Relaxed structures from a DFT study of an N vacancy near the interface of Si3N4 on GaN(1-100)

They can include metastable forms and reference structures, such as a clean host or a free molecule. Learned potentials proposed many of the starting structures, and made any amorphous part.

A periodic cell (Ga160H36N299Si100, charge -1), relaxed in HSE06:
595
Lattice="12.7344 10.3688 0 -12.7344 10.3688 0 -0.7444 -0.0573 24.4299" pbc="T T T"
H 7.702 9.897 0.004
Ga -8.052 12.77 0.432
Ga -4.946 12.952 0.439
Ga -1.794 2.431 0.532
N 4.557 4.451 0.507
Ga -1.796 12.801 0.536
Ga 4.683 12.77 0.462
Ga 7.785 12.948 0.459
N 4.557 14.821 0.528
Ga 1.457 2.518 0.641
N -11.315 9.591 0.603
N 1.429 9.6 0.624
N -5.041 4.595 0.7
N 1.282 4.569 0.677
N -1.887 9.683 0.693
N 10.842 9.683 0.69
Ga 1.464 12.882 0.67
N 1.288 14.929 0.703
N -5.042 14.969 0.687
N -1.902 4.45 0.753
N -7.997 9.67 0.841
N -1.915 14.82 0.758
Ga -8.18 7.732 0.927
Ga -1.894 7.716 0.935
Ga 1.286 7.676 0.923
Ga 4.551 7.735 0.936
N 4.735 9.677 0.857
Ga 1.274 18.042 0.911
Ga -1.906 18.085 0.934
Ga -5.016 7.698 0.961
Ga 7.705 7.699 0.974
N -4.956 9.634 0.969
N 7.766 9.639 0.987
Ga -0.192 10.325 1.527
Ga 12.541 10.326 1.52
N -9.651 12.272 1.549
N -6.47 12.33 1.532
N -3.397 12.311 1.543
N 9.339 12.309 1.544
N -0.192 1.912 1.554
Ga 2.95 5.119 1.556
Ga -9.705 10.318 1.621
N -0.194 12.28 1.561
N 3.094 12.279 1.608
N 6.253 12.339 1.585
Ga 2.95 15.486 1.578
Ga -3.451 5.126 1.744
Ga -0.281 5.135 1.705
Ga 6.097 5.113 1.674
Ga 3.034 10.314 1.654
Ga -3.379 10.372 1.738
Ga 9.353 10.369 1.739
Ga -0.299 15.503 1.701
Ga 6.105 15.478 1.685
N 2.911 17.433 1.742
N -6.629 7.041 1.828
N 6.095 7.049 1.845
N 2.919 7.071 1.761
Ga -6.509 10.399 1.779
Ga 6.217 10.396 1.811
Ga -3.471 15.495 1.753
N -0.323 17.463 1.849
N -3.449 7.065 1.879
N -0.316 7.094 1.853
N -3.456 17.435 1.882
Ga -0.201 2.537 3.44
N 2.94 4.469 3.374
N -9.777 9.659 3.447
N -0.205 9.712 3.426
Ga -9.716 12.889 3.397
Ga -6.544 12.901 3.407
Ga -0.217 12.902 3.443
Ga 9.344 12.916 3.45
N 2.966 14.872 3.444
N -0.21 20.081 3.42
N -0.225 4.489 3.528
N 2.989 9.658 3.486
Ga -3.404 12.922 3.451
Ga 3.022 12.917 3.452
Ga 6.183 12.929 3.459
N -6.585 14.836 3.462
N -0.255 14.855 3.521
N 6.133 14.868 3.512
N -3.417 4.488 3.554
Ga -6.594 7.721 3.612
Ga -3.417 7.745 3.649
Ga -0.244 7.749 3.627
Ga 2.969 7.666 3.602
N -6.543 9.669 3.563
N -3.375 9.708 3.553
N 6.158 9.673 3.599
N 9.355 9.708 3.555
N -3.448 14.861 3.566
Ga -0.261 18.123 3.621
Ga 2.929 18.077 3.561
Ga 6.099 7.682 3.653
Ga 9.301 7.741 3.654
N -8.136 12.175 4.26
N -1.792 1.924 4.393
N 1.407 1.923 4.365
Ga 1.415 5.124 4.425
Ga -11.354 10.342 4.376
Ga -8.179 10.281 4.394
Ga -1.771 10.343 4.426
Ga 1.385 10.33 4.383
Ga 4.554 10.337 4.449
Ga 10.963 10.344 4.425
N -4.978 12.294 4.408
N -1.803 12.293 4.395
N 1.399 12.29 4.37
N 4.593 12.291 4.412
N 7.762 12.292 4.411
Ga 1.362 15.499 4.409
Ga 4.536 15.511 4.431
Ga 4.522 4.876 4.506
Ga -5.008 5.143 4.466
Ga -1.805 5.14 4.468
N -8.211 7.094 4.486
N -5.014 7.091 4.531
N -1.827 7.097 4.535
N 1.356 7.089 4.493
N 7.711 7.096 4.54
Ga -4.974 10.348 4.467
Ga 7.757 10.338 4.472
Ga -5.062 15.509 4.487
Ga -1.843 15.509 4.47
N -1.836 17.466 4.536
N 1.347 17.456 4.482
N 4.524 6.965 4.556
Ga -8.177 13.072 6.037
Ga 1.44 2.601 6.232
N -11.345 9.707 6.225
N -8.19 9.694 6.242
N 1.368 9.713 6.232
Ga 1.379 12.922 6.237
Ga -1.774 2.563 6.259
N -4.995 4.51 6.296
N -1.775 4.513 6.306
N 1.523 4.552 6.295
Ga -8.193 7.747 6.311
Ga -1.823 7.74 6.347
Ga 1.369 7.744 6.313
Ga 4.545 7.746 6.341
Ga -5.015 7.756 6.341
N -4.997 9.712 6.284
N -1.792 9.703 6.267
N 4.546 9.714 6.274
N 7.764 9.718 6.289
N 10.963 9.704 6.266
Ga -1.824 12.931 6.259
Ga 4.574 12.932 6.265
Ga 7.759 12.929 6.271
Ga -5.039 12.975 6.265
N -5.151 14.922 6.335
N -1.867 14.881 6.307
N 1.367 14.876 6.258
N 4.553 14.886 6.273
Ga -1.829 18.109 6.348
Ga 1.367 18.115 6.301
Ga 7.724 7.757 6.353
Ga -9.758 10.386 7.149
Ga -6.615 10.399 7.137
N -9.704 12.347 7.147
N -0.164 1.938 7.178
Ga -3.395 5.144 7.222
Ga -0.131 5.144 7.197
N -6.607 7.111 7.239
N -3.427 7.099 7.244
N -0.222 7.1 7.226
Ga -12.91 10.349 7.18
Ga -0.201 10.34 7.187
Ga 2.95 10.341 7.182
Ga 6.153 10.35 7.172
Ga 9.364 10.347 7.174
Ga -3.397 10.354 7.165
N -3.422 12.311 7.185
N -0.213 12.296 7.186
N 2.971 12.305 7.188
N 6.162 12.312 7.212
N 9.363 12.303 7.193
N -6.645 12.363 7.163
Ga -3.501 15.519 7.229
Ga -0.238 15.506 7.193
Ga 2.959 15.521 7.201
Ga 6.145 15.526 7.219
N -0.222 17.463 7.218
N 2.951 17.474 7.217
Ga 3.239 5.229 7.313
Ga 5.893 5.239 7.337
N 2.937 7.185 7.257
N 6.151 7.199 7.282
N -3.425 17.472 7.253
Ga -0.174 2.548 9.042
Ga -3.378 2.563 9.047
N -0.199 4.499 9.038
Ga -0.237 7.734 9.046
Ga -9.78 7.77 9.033
N -9.768 9.729 8.988
N -6.589 9.744 8.952
N -3.394 9.691 8.977
N -0.183 9.694 9.027
N 2.962 9.741 9.029
N 9.349 9.694 8.987
N 6.154 9.758 8.997
Ga -3.404 12.935 9.042
Ga -0.199 12.913 9.046
Ga -9.733 12.973 9.012
Ga -6.59 12.985 9.041
Ga 2.979 12.957 9.033
N -0.213 14.864 9.032
Ga -0.24 18.103 9.039
N -0.176 20.061 9.018
N -3.433 4.511 9.064
N 2.979 4.537 9.144
Ga -3.447 7.735 9.072
Ga -6.603 7.785 9.061
Ga 2.953 7.784 9.074
Ga 6.138 7.802 9.107
Ga 6.167 12.967 9.065
N -3.447 14.882 9.072
N 2.983 14.907 9.051
N 6.148 14.911 9.06
Ga -3.449 18.105 9.082
N -6.573 14.913 9.155
Ga -1.814 5.105 9.944
N -1.843 7.059 9.941
Ga -1.805 10.299 9.902
Ga 10.944 10.3 9.905
Ga -8.167 10.416 9.861
Ga -4.987 10.363 9.858
Ga 4.567 10.422 9.885
Ga 7.764 10.368 9.88
Ga -1.827 15.474 9.944
N -1.839 17.428 9.942
N 1.356 17.473 9.942
N -1.774 1.887 9.965
N 1.432 1.918 9.983
Ga 1.376 5.146 9.985
Ga -5.021 5.165 10.036
N -8.2 7.139 9.975
N -5.043 7.117 10.031
N 1.348 7.11 9.966
N 4.537 7.146 10.009
Ga -11.327 10.335 9.978
Ga 1.393 10.336 9.997
N -4.986 12.322 9.983
N -1.796 12.256 9.964
N 1.412 12.291 9.993
N 7.771 12.33 9.997
N -8.179 12.367 10.009
N 4.554 12.38 10.014
Ga 1.377 15.511 9.957
Ga 4.576 15.554 10.007
Ga 4.579 5.184 10.066
N 7.703 7.125 10.06
Ga -5.016 15.539 10.072
N -4.979 9.692 11.627
N 7.762 9.7 11.649
N -8.12 9.786 11.635
N -1.79 9.597 11.685
N 10.952 9.597 11.688
N 4.617 9.795 11.657
Ga 1.299 18.113 11.747
Ga -1.754 2.469 11.822
Ga 1.465 2.537 11.828
N -1.832 4.411 11.753
N 1.398 4.48 11.812
Ga -1.901 7.654 11.762
Ga 1.294 7.747 11.766
Ga -8.248 7.832 11.776
Ga 4.488 7.837 11.802
N -11.295 9.701 11.846
Ga -1.765 12.836 11.821
Ga 1.457 12.903 11.835
Ga -4.944 12.975 11.846
N -1.832 14.779 11.753
N 1.406 14.848 11.784
Ga -1.898 18.022 11.763
N -5.075 4.56 11.903
N 4.611 4.627 11.93
Ga -5.082 7.771 11.888
Ga 7.657 7.776 11.91
N 1.433 9.705 11.863
Ga -8.167 13.05 11.869
Ga 7.801 12.976 11.857
Ga 4.567 13.053 11.874
N -5.067 14.926 11.935
N 4.61 14.999 11.879
Ga -6.509 10.422 12.537
N -0.306 6.975 12.646
Ga -3.381 10.156 12.61
Ga 9.366 10.156 12.622
Ga 6.229 10.428 12.554
N -6.56 12.34 12.643
N -0.297 17.339 12.635
N -0.091 1.862 12.749
Ga -0.241 4.972 12.719
N 2.853 7.112 12.719
Ga -12.956 10.257 12.739
Ga -0.233 10.256 12.743
N 6.177 12.35 12.651
Ga -0.235 15.338 12.707
N 2.857 17.478 12.701
Ga -3.402 4.967 12.785
Ga 2.938 5.175 12.784
N -3.465 6.95 12.765
Ga -9.594 10.343 12.759
Ga 3.137 10.344 12.774
N -3.356 12.114 12.785
N 9.387 12.116 12.787
N -0.099 12.23 12.75
Ga -3.395 15.335 12.799
Ga 2.945 15.544 12.761
N -3.456 17.32 12.775
N -6.733 7.379 12.93
Ga -6.614 5.311 13.036
N 6.006 7.384 12.952
N -9.699 12.306 12.983
N 3.032 12.309 12.982
Ga 6.125 5.305 13.06
H -6.565 12.519 13.647
H 6.171 12.531 13.654
N -8.887 9.172 14.133
H -0.764 9.875 14.135
H -0.75 20.252 14.134
Si -10.058 7.988 14.225
Si 2.672 7.993 14.24
N -3.77 9.206 14.196
N 3.846 9.175 14.151
N 8.971 9.206 14.208
Si -0.302 7.433 14.311
Si -7.276 8.558 14.347
Si -0.293 17.795 14.301
N -3.434 3.889 14.37
N -0.317 4.05 14.358
N 3.158 4.357 14.437
Si -3.459 7.55 14.441
Si 5.459 8.561 14.362
N -6.359 9.973 14.365
N 6.376 9.978 14.38
N -3.425 14.255 14.378
N -0.308 14.42 14.352
N 3.17 14.724 14.413
Si -3.451 17.918 14.449
Si -3.149 2.2 14.506
Si -0.103 2.39 14.456
Si -3.151 12.566 14.505
Si -0.106 12.759 14.456
N 1.058 8.456 14.629
Si 2.907 13.042 14.65
N 1.064 18.82 14.615
Si -9.825 13.04 14.652
N -1.859 7.519 14.972
N -6.717 15.374 15.008
N 6.017 15.373 14.987
N -1.847 17.885 14.97
N -1.565 1.78 15.116
N -1.566 12.148 15.117
Si -4.853 10.046 15.178
Si 7.885 10.047 15.187
N 1.399 2.15 15.396
N 0.28 6.297 15.434
N 1.399 12.521 15.397
N 0.291 16.661 15.425
H -1.561 0.858 15.533
Si 4.472 4.43 15.537
N -4.316 6.325 15.487
H -1.56 11.226 15.534
Si 4.475 14.799 15.524
N -4.311 16.693 15.495
N -4.147 11.601 15.623
N 8.589 11.604 15.625
N 2.877 7.157 15.7
N 2.883 17.525 15.688
N -7.156 7.584 15.75
N 5.577 7.586 15.765
N -8.466 13.029 15.81
N 4.264 13.033 15.811
Si -3.559 4.688 15.854
Si -0.368 4.83 15.855
Si -3.555 15.054 15.859
Si -0.362 15.198 15.852
Si -5.978 6.31 16.028
Si 6.76 6.312 16.039
H -1.806 7.274 15.952
H -1.788 17.646 15.951
Si 1.274 7.451 16.103
Si 1.28 17.82 16.092
N -1.965 4.861 16.517
N -5.033 9.046 16.537
N 7.704 9.047 16.546
H -5.41 13.896 16.473
H 7.324 13.894 16.467
N -1.958 15.226 16.517
Si -8.534 7.122 16.691
Si 4.197 7.124 16.7
H -6.005 8.784 16.665
H 6.731 8.788 16.674
N -4.481 3.562 16.881
N -10.515 10.481 16.904
N 2.218 10.482 16.91
N -4.479 13.929 16.885
N 4.261 5.382 16.996
N 4.267 15.748 16.985
Si 1.611 1.758 17.138
H 1.57 4.867 17.121
Si 1.611 12.128 17.141
H 1.573 15.238 17.125
N 0.631 4.502 17.237
N 0.635 14.871 17.238
Si -4.083 12.251 17.291
Si 8.651 12.254 17.291
Si -8.321 12.615 17.472
Si 4.412 12.618 17.475
N 0.793 8.025 17.58
H -2.828 9.781 17.595
H 9.905 9.784 17.605
N 0.791 18.393 17.567
N -6.128 6.262 17.891
N 6.61 6.262 17.899
Si -4.207 9.469 17.946
Si -11.702 9.722 17.862
Si 1.032 9.724 17.869
N -0.695 20.315 17.944
Si 8.527 9.471 17.955
N -0.696 9.946 17.951
N -7.96 10.974 18.028
N 4.773 10.979 18.034
Si -1.876 5.341 18.128
N -8.892 8.102 18.078
N 3.84 8.107 18.086
Si -9.311 9.846 18.102
Si 3.423 9.85 18.108
N -9.896 12.892 18.139
N 2.837 12.895 18.143
Si -1.873 15.708 18.128
N -7.118 13.663 18.234
N 5.617 13.663 18.236
Si 5.371 15.463 18.25
N 0.232 1.995 18.271
N -2.639 2.112 18.28
Si 5.371 5.096 18.254
N -1.829 7.033 18.317
N -5.002 11.037 18.294
N 7.731 11.042 18.298
N 0.232 12.366 18.274
N -2.638 12.479 18.28
N -1.833 17.402 18.309
Si -0.655 8.213 18.477
Si -0.657 18.58 18.466
Si -1.239 1.045 18.71
Si 0.363 3.696 18.725
Si -1.239 11.415 18.714
Si 0.365 14.066 18.727
H 2.34 16.553 18.846
H 2.338 6.19 18.861
N -3.404 5.131 18.979
N -4.277 8.075 18.957
N 8.457 8.077 18.965
Si -6.53 10.647 19.017
Si 6.203 10.651 19.023
N -3.401 15.499 18.976
N -1.166 4.216 19.239
N -10.648 9.842 19.241
N 2.086 9.851 19.248
N -1.164 14.584 19.242
Si -5.88 7.51 19.268
Si 6.854 7.512 19.276
Si -2.779 3.516 19.411
Si -3.202 6.84 19.394
Si 3.419 7.003 19.414
N -6.695 9.008 19.395
N 6.039 9.011 19.397
Si -2.776 13.884 19.411
Si -3.202 17.207 19.392
Si 3.419 17.365 19.406
N 4.768 5.86 19.711
N 4.765 16.222 19.708
Si 2.751 2.889 19.858
N 1.563 4.172 19.911
H -5.23 4.35 19.898
Si -6.943 13.14 19.901
Si 5.79 13.139 19.904
Si 2.75 13.258 19.864
N 1.561 14.541 19.919
H -5.227 14.718 19.888
N -0.147 8.369 20.084
H -7.384 8.937 20.138
H 5.351 8.94 20.142
N -0.151 18.729 20.073
N -1.69 10.824 20.366
N 11.04 10.818 20.36
Si -11.256 8.917 20.516
Si 1.482 8.927 20.527
N -6.722 11.544 20.499
N 6.013 11.545 20.509
N -8.426 13.639 20.494
N 4.308 13.637 20.496
N -5.778 14.207 20.579
N 6.952 14.208 20.588
N -9.924 7.816 20.807
N 2.815 7.828 20.815
N -3.295 2.823 20.929
N -3.288 13.194 20.93
H -0.685 3.361 20.951
N -2.767 6.884 21.013
N -5.854 7.226 20.996
N 6.878 7.232 21.003
N -10.625 12.183 20.999
N 2.11 12.186 21.01
H -0.67 13.719 20.962
N -2.764 17.251 21.011
Si 4.772 4.8 21.108
Si 4.775 15.166 21.111
H -2.067 6.17 21.225
Si -0.864 9.505 21.172
H -2.064 16.538 21.223
Si -0.868 19.866 21.163
H -5.76 6.265 21.284
H 6.932 6.269 21.293
H -9.959 11.535 21.393
H 2.774 11.53 21.394
N -0.65 2.531 21.53
Si 1.741 4.975 21.464
Si 1.741 15.343 21.472
Si -2.125 1.7 21.552
Si -2.121 12.072 21.559
N -0.644 12.899 21.555
N -12.047 9.765 21.801
N 0.69 9.775 21.816
N 3.343 5.212 21.873
Si -4.716 13.599 21.873
Si 8.016 13.596 21.88
N 3.344 15.574 21.878
Si 0.938 2.314 22.136
Si 0.947 12.685 22.158
Si -6.852 11.371 22.288
Si 5.881 11.375 22.301
N 1.154 6.38 22.358
Si -2.958 7.821 22.393
Si -5.797 8.259 22.44
Si 6.935 8.264 22.448
N 1.155 16.749 22.365
Si -2.961 18.188 22.39
H -1.184 3.906 22.461
Si 2.615 7.438 22.504
N -1.763 9.053 22.531
H -1.176 14.269 22.479
Si 2.615 17.805 22.499
N -1.764 19.419 22.527
N 1.196 3.91 22.65
N -4.223 9.025 22.649
N 8.51 9.026 22.649
N -6.993 9.579 22.66
N 5.74 9.585 22.673
N 1.203 14.282 22.667
N -7.157 15.223 22.672
N 5.574 15.211 22.683
N -4.291 4.594 22.859
N -1.295 4.847 22.851
N -5.623 12.467 22.894
N 7.111 12.468 22.909
N -4.29 14.966 22.852
N -1.29 15.21 22.871
N -10.054 9.169 23.096
N 2.684 9.172 23.108
N -2.604 11.683 23.196
N 10.131 11.682 23.191
N -8.316 11.607 23.278
N 4.424 11.614 23.305
Si 0.317 5.188 23.422
Si 4.071 5.286 23.426
Si -2.903 10.013 23.39
Si 9.831 10.013 23.386
Si -11.529 10.067 23.375
Si 1.214 10.071 23.393
Si 0.322 15.558 23.438
Si 4.067 15.649 23.432
N 0.989 1.374 23.541
Si -5.745 5.322 23.524
Si -8.554 9.906 23.519
Si 4.181 9.912 23.536
Si -5.742 15.698 23.52
Si -2.788 5.15 23.585
N -5.841 7.019 23.641
N 1.018 11.75 23.567
Si -2.791 15.518 23.587
N -2.848 6.813 23.737
N -8.995 6.912 23.676
N 3.738 6.916 23.681
N 6.887 7.026 23.65
N -2.854 17.181 23.735
H 0.014 6.813 24.088
H -0.012 17.152 24.094
H -5.752 9.834 24.416
